DFT results

## single NH3 molecule + free-standing monolayer h-BN with an 16-atom, four-ring pyrene-shaped pore and 10 rim atoms each terminated by one H, two-sided asymmetry of the relaxed defect, with one side defined as upper
RPBE-D3(0) on r2SCAN+rVV10 geometries results
remark: r2SCAN+rVV10 missed its lab check on the few such cases measured; partly strain, at r2SCAN+rVV10's lattice constant
barrier to pass through the sheet from its deepest physisorption well: 0.048 eV